Calculated properties

According to rev-vdW-DF2, Hf(HCl)Cp(NH) adsorbed on Hf/N-terminated HfN(100) (remark: some starts fell apart, so it may be short-lived) has an intramolecular Hf–Cl bond length of the adsorbed species of 2.59 Å, an intramolecular Cl–H bond length of the adsorbed species of 1.41 Å and an intramolecular Hf–N bond length of the adsorbed species of 2.03 Å.